First-principles data

We ran HSE03 on La₂CrCoO₆ (R3̄, No. 148) and found that its CBM effective mass is 1.58 m_0.